Within RPBE//r2SCAN+rVV10, the reaction Cd* + F* + H(Me2amd)(g) → Cd(Me2amd)* + HF(g) (Me2amd = N,N'-dimethylacetamidinate) at a top Cd atom (originally bonded to 7 F) on CdF2(111) (lateral cell area of 1.50 nm²) (remark: not checked against measurements; a state may be metastable) is found to have a reaction energy of the ligand's uptake of 1.08 eV.
Within rev-vdW-DF2, Ni(CH2CHCH2)(CH2CHCH)* → Ni(CH2CHCH2)* + CH2CHCH* on Al-terminated NiAl(100) (remark: this method missed its lab check) is found to have an activation barrier from the adsorbed reactant of 0.65 eV.